HfZn2Si (P4/mmm); optB88-vdW; volume: 15.8 Å³/atom